Relaxed structures from a DFT study of P on As's site at the Ga core of the 90° Shockley partial in GaAs (F-43m)

They can include metastable forms and reference structures, such as a clean host or a free molecule. Learned potentials proposed many of the starting structures, and made any amorphous part.

The defect in the dipole's cell (As287Ga288P), relaxed in r2SCAN:
576
Lattice="19.6274 -19.6999 0.0151 21.968 19.6999 -0.0305 0 0 16.0337" pbc="T T T"
Ga 22.725 -15.997 0.01
As 15.68 -13.529 0.01
As 22.624 -13.54 0.007
Ga 18.003 -12.708 0.011
As 10.981 -10.249 0.021
As 17.97 -10.248 0.007
Ga 20.291 -9.434 0.005
As 20.325 -6.975 0.005
As 27.201 -6.992 -0.001
Ga 22.642 -6.153 0.002
Ga 29.504 -6.204 0.019
Ga 8.595 -6.114 0.017
As 8.502 -3.658 0.017
As 22.765 -3.693 0
As 29.561 -3.746 0.012
Ga 3.808 -2.866 0.014
Ga 18.193 -2.866 -0.001
Ga 25.084 -2.864 -0.007
As 18.534 -0.422 -0.001
Ga 1.104 0.416 0.021
As 35.445 2.829 0.003
As 21.138 2.87 -0.005
P 14.353 3.006 -0.002
Ga 16.571 3.727 0
Ga 23.468 3.708 -0.007
Ga 37.757 3.713 -0.013
As 30.601 6.108 0.03
As 16.699 6.168 0.006
As 23.58 6.162 -0.003
Ga 18.994 6.978 -0.002
Ga 25.909 6.977 0.002
Ga 32.938 6.962 -0.001
As 12.133 9.408 -0.013
As 19.017 9.428 0.002
As 25.945 9.438 -0.002
Ga 14.428 10.203 0.026
Ga 21.314 10.26 -0.006
Ga 28.271 10.263 0.01
As 21.277 12.716 -0.01
As 28.245 12.727 -0.006
Ga 16.686 13.463 -0.009
Ga 23.58 13.542 -0.012
As 23.471 15.998 -0.022
Ga 18.847 16.799 -0.02
As 3.446 -0.416 0.077
Ga 7.915 0.397 0.059
Ga 30.585 3.622 0.085
As 14.402 12.642 0.068
Ga 31.871 -3.017 0.215
Ga 13.901 0.69 0.26
As 32.428 -0.627 0.724
Ga 11.655 0.622 1.294
As 34.721 -0.616 1.742
As 12.242 -3.565 1.849
Ga 12.179 -6.046 1.942
As 28.79 -0.475 1.948
Ga 24.326 0.426 1.932
As 10.983 2.939 1.887
Ga 13.24 3.803 1.92
Ga 8.704 7.007 1.944
As 16.982 -16.814 2.011
Ga 19.288 -15.984 2.015
As 19.171 -13.532 2.012
As 26.046 -13.508 1.988
Ga 14.472 -12.741 2.016
Ga 21.478 -12.715 2.009
As 14.467 -10.259 2.009
As 21.44 -10.26 2.007
As 28.306 -10.261 1.988
Ga 30.615 -9.513 2.002
Ga 9.817 -9.385 2.029
Ga 16.802 -9.429 2.014
Ga 23.742 -9.435 2.007
As 30.605 -7.084 2.008
As 16.841 -6.961 2.017
As 23.769 -6.982 2.005
As 9.829 -6.894 2.016
Ga 19.179 -6.151 2.011
Ga 26.074 -6.176 2.001
As 5.023 -3.669 2.026
As 19.307 -3.691 2.015
As 26.166 -3.719 1.998
Ga 35.104 -3.035 2.008
Ga 21.644 -2.858 2.001
Ga 28.469 -2.933 2.013
Ga 14.682 -2.794 1.97
As 15.206 -0.38 2.045
As 21.972 -0.41 1.983
Ga 17.5 0.412 2.031
Ga 39.271 0.432 1.971
As 4.239 2.871 1.999
As 17.698 2.869 1.993
As 24.634 2.873 1.986
Ga 34.155 3.577 2.008
Ga 20.004 3.698 1.995
Ga 27.006 3.671 1.997
Ga 6.495 3.751 1.96
As 27.087 6.14 2
As 34.101 6.077 1.995
As 13.277 6.225 1.994
As 20.124 6.152 2.003
Ga 29.435 6.947 2.04
Ga 15.575 6.984 2.008
Ga 22.432 6.986 2.002
As 15.58 9.419 2.025
As 22.469 9.444 2.001
As 29.462 9.434 2.014
Ga 17.869 10.238 2.007
Ga 24.784 10.272 2.001
As 17.83 12.686 2.006
As 24.759 12.732 1.995
Ga 20.114 13.523 1.996
Ga 27.077 13.57 2.001
As 20.002 15.977 1.983
Ga 22.282 16.816 1.98
As 21.956 19.273 1.985
Ga 32.889 -6.305 2.115
Ga 7.345 -2.792 2.063
Ga 4.648 0.422 2.064
As 31.707 2.774 2.138
As 32.853 -3.873 2.239
As 7.031 -0.339 2.201
Ga 31.033 0.398 2.454
As 11.762 -0.356 3.624
Ga 11.194 -2.745 3.909
As 38.073 -0.429 3.914
Ga 27.645 0.406 3.903
Ga 35.691 0.417 3.88
As 14.285 2.872 3.941
Ga 9.868 3.801 3.92
As 9.848 6.232 3.941
As 20.44 -16.823 4.018
Ga 22.734 -15.996 4.021
As 15.677 -13.54 4.015
As 22.62 -13.545 4.014
Ga 18.001 -12.716 4.014
Ga 24.911 -12.724 4.007
As 10.981 -10.258 4.026
As 17.972 -10.257 4.013
As 24.866 -10.277 4.008
Ga 27.161 -9.481 3.998
Ga 13.305 -9.383 4.004
Ga 20.292 -9.441 4.011
As 20.328 -6.983 4.01
As 27.158 -7.047 4.005
As 13.324 -6.894 3.982
Ga 29.467 -6.337 4.012
Ga 22.641 -6.155 4.007
Ga 15.68 -6.101 4.017
Ga 8.673 -5.998 4.027
As 29.459 -3.921 4.001
As 36.235 -3.769 4.031
As 22.761 -3.699 4.002
As 15.776 -3.633 4.023
As 8.7 -3.491 4.03
Ga 3.783 -2.877 4.019
Ga 25.074 -2.876 3.998
Ga 18.161 -2.847 4.015
As 3.442 -0.422 4.017
As 25.347 -0.422 3.973
Ga 1.126 0.421 3.995
Ga 14.059 0.4 4.042
Ga 20.871 0.421 4.021
As 28.147 2.83 4.024
As 21.144 2.873 3.997
As 35.415 2.86 3.996
As 7.583 2.997 3.986
Ga 16.579 3.681 4
Ga 23.478 3.703 3.993
Ga 37.755 3.702 3.978
As 16.68 6.137 4.011
As 23.593 6.165 4
Ga 32.94 6.949 4.008
Ga 12.141 7.004 3.997
Ga 18.978 6.96 4.006
Ga 25.923 6.989 4.001
As 12.13 9.434 4.007
As 19.009 9.413 4.007
As 25.968 9.459 4
Ga 14.437 10.191 4.038
Ga 21.306 10.25 4.005
Ga 28.3 10.304 4.01
As 21.27 12.706 4
As 28.306 12.787 3.999
Ga 16.686 13.48 4.019
Ga 23.571 13.533 3.996
As 23.454 15.987 3.987
Ga 18.849 16.818 3.98
As 18.524 -0.405 4.074
Ga 30.568 3.614 4.133
As 30.595 6.1 4.073
As 14.421 12.621 4.079
Ga 31.668 -3.045 4.243
Ga 8.071 0.606 4.287
As 31.153 -0.64 4.771
Ga 10.312 0.597 5.321
As 28.85 -0.623 5.763
As 34.775 -0.479 5.927
Ga 39.249 0.421 5.928
As 10.943 2.92 5.904
As 16.96 -16.823 6.016
Ga 19.274 -15.995 6.021
As 19.161 -13.54 6.022
As 26.046 -13.507 6.025
Ga 14.509 -12.698 6.019
Ga 21.471 -12.724 6.02
As 21.432 -10.268 6.018
As 28.309 -10.263 6.002
As 14.485 -10.231 6.005
Ga 30.612 -9.491 6.028
Ga 9.817 -9.389 6.03
Ga 16.817 -9.419 6.014
Ga 23.734 -9.446 6.01
As 30.604 -7.059 6.038
As 16.854 -6.959 6.007
As 23.755 -6.995 6.013
As 9.828 -6.899 6.028
Ga 19.188 -6.15 6.012
Ga 26.06 -6.206 6.011
Ga 12.175 -6.048 6.006
As 26.127 -3.758 6.011
As 4.999 -3.698 6.014
As 19.317 -3.695 6.007
As 12.229 -3.561 6.002
Ga 28.425 -3.029 5.986
Ga 21.652 -2.864 6.008
Ga 35.077 -2.944 6.018
Ga 7.306 -2.81 6.013
As 21.987 -0.417 6.016
Ga 24.304 0.438 5.997
As 4.238 2.876 6.012
As 17.693 2.864 6.011
As 24.615 2.884 6.006
Ga 13.232 3.711 5.963
Ga 20.009 3.687 6.003
Ga 26.971 3.7 6
Ga 34.234 3.693 6.038
Ga 6.505 3.753 6.016
As 20.121 6.146 6.009
As 13.258 6.16 5.99
As 27.075 6.161 6.013
As 34.154 6.156 6.011
Ga 8.711 6.998 5.963
Ga 15.555 6.956 6.017
Ga 22.431 6.976 6.004
Ga 29.419 6.975 6.049
As 15.574 9.399 6.038
As 22.467 9.434 6.006
As 29.456 9.452 6.022
Ga 17.867 10.219 6.012
Ga 24.782 10.258 6.005
As 17.838 12.666 6.01
As 24.75 12.717 5.999
Ga 20.115 13.529 6.002
Ga 27.066 13.548 5.997
As 20.004 15.987 5.989
Ga 22.286 16.826 5.99
As 21.974 19.286 5.965
Ga 32.898 -6.294 6.093
Ga 14.641 -2.777 6.054
As 6.751 -0.401 6.094
Ga 4.471 0.413 6.055
Ga 17.325 0.419 6.07
As 32.866 -3.859 6.173
As 14.932 -0.328 6.194
As 31.907 2.826 6.152
Ga 32.549 0.443 6.46
As 10.201 -0.387 7.633
Ga 10.815 -2.774 7.911
As 25.505 -0.421 7.938
Ga 27.897 0.418 7.897
Ga 35.928 0.392 7.883
Ga 9.877 3.767 7.926
As 20.434 -16.824 8.027
Ga 22.728 -15.997 8.027
As 15.68 -13.529 8.027
As 22.626 -13.54 8.024
Ga 18.002 -12.707 8.028
Ga 24.909 -12.682 8.017
As 10.98 -10.249 8.038
As 17.969 -10.246 8.024
As 24.88 -10.238 8.016
Ga 13.314 -9.411 8.014
Ga 20.29 -9.433 8.022
Ga 27.184 -9.442 8.006
As 20.324 -6.974 8.022
As 27.202 -6.993 8.017
As 13.355 -6.939 7.989
Ga 22.642 -6.153 8.019
Ga 29.506 -6.207 8.036
Ga 8.595 -6.114 8.033
Ga 15.704 -6.135 8.016
As 36.226 -3.795 8.005
As 8.503 -3.658 8.033
As 15.831 -3.68 8.01
As 22.764 -3.692 8.017
As 29.562 -3.748 8.029
Ga 3.809 -2.865 8.031
Ga 18.191 -2.867 8.016
Ga 25.083 -2.863 8.01
As 18.535 -0.423 8.016
As 38.224 -0.436 7.965
Ga 1.106 0.416 8.038
Ga 20.854 0.422 8
As 35.445 2.829 8.02
As 7.633 2.877 7.999
As 21.139 2.871 8.012
As 28.181 2.858 7.983
As 14.357 3.001 8.008
Ga 16.639 3.75 8.016
Ga 23.468 3.708 8.01
Ga 37.757 3.714 8.005
As 30.6 6.108 8.047
As 9.842 6.201 7.962
As 16.71 6.185 8.022
As 23.58 6.163 8.014
Ga 12.14 6.974 7.993
Ga 19.002 6.99 8.015
Ga 25.909 6.978 8.019
Ga 32.938 6.962 8.016
As 12.134 9.406 8.004
As 19.022 9.437 8.019
As 25.946 9.438 8.015
Ga 14.429 10.201 8.043
Ga 21.318 10.265 8.011
Ga 28.271 10.263 8.027
As 21.279 12.72 8.007
As 28.246 12.727 8.01
Ga 16.686 13.463 8.008
Ga 23.582 13.544 8.004
As 23.472 16 7.995
Ga 18.847 16.799 7.997
As 3.447 -0.414 8.095
Ga 7.911 0.396 8.074
Ga 30.583 3.622 8.102
As 14.403 12.641 8.085
Ga 31.871 -3.018 8.232
Ga 13.889 0.618 8.283
As 32.428 -0.627 8.741
Ga 11.646 0.605 9.318
As 34.721 -0.616 9.759
As 12.242 -3.565 9.867
Ga 24.325 0.427 9.949
As 10.973 2.926 9.912
As 16.983 -16.814 10.028
Ga 19.289 -15.984 10.032
As 19.171 -13.531 10.028
As 26.048 -13.509 10.006
Ga 14.472 -12.74 10.033
Ga 21.478 -12.715 10.026
As 14.466 -10.258 10.025
As 21.44 -10.26 10.023
As 28.307 -10.263 10.006
Ga 30.617 -9.517 10.021
Ga 9.817 -9.385 10.046
Ga 16.802 -9.428 10.031
Ga 23.742 -9.435 10.023
As 30.606 -7.088 10.026
As 16.84 -6.959 10.036
As 23.769 -6.982 10.021
As 9.829 -6.894 10.033
Ga 19.178 -6.151 10.028
Ga 26.074 -6.176 10.017
Ga 12.179 -6.047 9.959
As 5.024 -3.668 10.043
As 19.306 -3.691 10.033
As 26.166 -3.719 10.014
Ga 35.104 -3.036 10.025
Ga 21.643 -2.857 10.018
Ga 28.469 -2.934 10.029
Ga 14.685 -2.806 9.995
As 28.79 -0.476 9.965
As 21.972 -0.409 10.001
Ga 17.502 0.411 10.047
Ga 39.271 0.432 9.988
As 4.243 2.871 10.017
As 17.715 2.868 10.02
As 24.631 2.874 10.005
Ga 34.154 3.577 10.025
Ga 20.016 3.698 10.02
Ga 27.004 3.672 10.015
Ga 6.499 3.75 9.98
Ga 13.213 3.816 9.996
As 27.086 6.141 10.017
As 34.101 6.077 10.011
As 13.272 6.235 10.02
As 20.126 6.153 10.02
Ga 8.707 7.005 9.963
Ga 15.575 6.982 10.028
Ga 22.433 6.988 10.019
As 15.581 9.418 10.043
As 22.47 9.446 10.018
As 29.462 9.434 10.031
Ga 17.869 10.239 10.025
Ga 24.785 10.273 10.018
As 17.83 12.687 10.024
As 24.76 12.733 10.012
Ga 20.114 13.524 10.013
Ga 27.078 13.571 10.018
As 20.003 15.977 10
Ga 22.283 16.817 9.997
As 21.957 19.274 10.002
Ga 32.889 -6.306 10.132
Ga 7.346 -2.791 10.08
As 15.212 -0.396 10.074
Ga 4.65 0.423 10.082
Ga 29.434 6.947 10.058
As 7.034 -0.338 10.22
As 31.706 2.774 10.154
As 32.853 -3.874 10.256
Ga 31.033 0.398 10.47
As 11.759 -0.361 11.649
Ga 11.193 -2.748 11.929
As 38.073 -0.429 11.931
Ga 27.645 0.406 11.919
Ga 35.691 0.417 11.896
Ga 9.872 3.795 11.947
As 20.441 -16.823 12.034
Ga 22.734 -15.996 12.038
As 15.676 -13.54 12.031
As 22.62 -13.545 12.031
Ga 18.001 -12.716 12.031
Ga 24.912 -12.724 12.024
As 10.981 -10.259 12.043
As 17.972 -10.257 12.029
As 24.866 -10.278 12.024
Ga 27.161 -9.482 12.014
Ga 13.305 -9.383 12.022
Ga 20.292 -9.441 12.027
As 20.328 -6.983 12.026
As 27.158 -7.047 12.022
As 13.324 -6.895 11.999
Ga 29.467 -6.337 12.028
Ga 22.641 -6.155 12.023
Ga 15.68 -6.102 12.039
Ga 8.673 -5.999 12.044
As 29.46 -3.921 12.017
As 36.234 -3.769 12.048
As 22.761 -3.699 12.019
As 8.7 -3.492 12.047
Ga 3.784 -2.877 12.035
Ga 25.074 -2.876 12.015
Ga 18.16 -2.847 12.034
As 3.444 -0.422 12.035
As 25.347 -0.422 11.989
Ga 1.127 0.421 12.012
Ga 20.871 0.421 12.039
As 28.146 2.83 12.041
As 14.284 2.87 11.993
As 21.144 2.873 12.025
As 35.415 2.86 12.012
As 7.584 2.997 12.01
Ga 16.579 3.68 12.018
Ga 23.478 3.703 12.015
Ga 37.755 3.702 11.994
As 16.679 6.136 12.03
As 9.849 6.227 11.961
As 23.593 6.165 12.018
Ga 32.94 6.948 12.025
Ga 12.141 7.001 12.027
Ga 18.977 6.96 12.022
Ga 25.923 6.989 12.019
As 12.131 9.432 12.03
As 19.009 9.412 12.024
As 25.968 9.459 12.018
Ga 21.306 10.25 12.022
Ga 28.299 10.303 12.027
As 21.27 12.706 12.017
As 28.306 12.787 12.016
Ga 16.686 13.48 12.036
Ga 23.571 13.533 12.013
As 23.454 15.987 12.003
Ga 18.849 16.818 11.997
As 15.776 -3.634 12.05
As 18.524 -0.405 12.091
Ga 14.058 0.398 12.062
Ga 30.568 3.614 12.149
As 30.595 6.1 12.09
Ga 14.437 10.19 12.055
As 14.421 12.62 12.096
Ga 31.668 -3.045 12.259
Ga 8.075 0.606 12.308
As 31.153 -0.64 12.787
Ga 10.314 0.597 13.347
As 28.85 -0.623 13.779
As 34.775 -0.479 13.944
Ga 39.249 0.421 13.945
As 10.959 2.918 13.931
As 16.959 -16.823 14.033
Ga 19.273 -15.996 14.037
As 19.161 -13.54 14.038
As 26.045 -13.506 14.042
Ga 14.509 -12.699 14.035
Ga 21.471 -12.724 14.037
As 21.432 -10.268 14.035
As 28.308 -10.263 14.019
As 14.485 -10.231 14.022
Ga 30.61 -9.488 14.047
Ga 9.817 -9.39 14.047
Ga 16.817 -9.421 14.031
Ga 23.734 -9.446 14.027
As 16.855 -6.961 14.026
As 23.755 -6.995 14.029
As 9.828 -6.899 14.045
Ga 19.189 -6.151 14.029
Ga 26.06 -6.205 14.027
Ga 12.176 -6.048 14.024
As 26.127 -3.758 14.027
As 4.999 -3.699 14.031
As 19.318 -3.696 14.025
As 12.229 -3.561 14.022
Ga 28.425 -3.028 14.002
Ga 21.653 -2.864 14.025
Ga 35.077 -2.944 14.035
Ga 7.306 -2.811 14.03
As 21.988 -0.418 14.034
Ga 24.305 0.438 14.014
As 4.237 2.876 14.03
As 17.676 2.866 14.038
As 24.617 2.883 14.025
Ga 13.262 3.689 14.044
Ga 19.997 3.687 14.028
Ga 26.973 3.7 14.018
Ga 6.502 3.753 14.036
As 13.262 6.145 14.018
As 20.119 6.145 14.026
As 27.076 6.161 14.03
As 34.154 6.156 14.028
Ga 8.71 6.998 13.98
Ga 15.553 6.956 14.037
Ga 22.43 6.975 14.022
As 22.466 9.433 14.023
As 29.456 9.452 14.039
Ga 17.866 10.218 14.029
Ga 24.781 10.257 14.022
As 17.837 12.665 14.027
As 24.749 12.716 14.016
Ga 20.114 13.528 14.019
Ga 27.065 13.547 14.014
As 20.003 15.987 14.006
Ga 22.286 16.826 14.006
As 21.974 19.286 13.981
As 30.603 -7.057 14.055
Ga 32.897 -6.293 14.109
Ga 14.638 -2.768 14.079
As 6.753 -0.401 14.113
Ga 4.472 0.413 14.073
Ga 17.325 0.421 14.086
Ga 34.234 3.693 14.055
Ga 29.419 6.975 14.066
As 15.573 9.398 14.056
As 32.866 -3.858 14.189
As 14.931 -0.314 14.218
As 31.907 2.826 14.169
Ga 32.549 0.443 14.476
As 10.207 -0.388 15.656
Ga 10.814 -2.775 15.93
Ga 27.898 0.418 15.914
Ga 35.928 0.392 15.899
Ga 9.875 3.769 15.939
As 20.432 -16.825 16.044
Ga 24.907 -12.681 16.033
As 24.878 -10.238 16.033
Ga 13.315 -9.412 16.031
Ga 27.183 -9.44 16.022
As 13.355 -6.94 16.006
Ga 15.704 -6.135 16.033
As 36.226 -3.795 16.022
As 15.833 -3.679 16.027
As 25.507 -0.421 15.955
As 38.224 -0.436 15.982
Ga 20.853 0.42 16.017
As 7.633 2.877 16.016
As 28.183 2.858 16
As 9.842 6.203 15.978
Ga 12.141 6.977 16.01
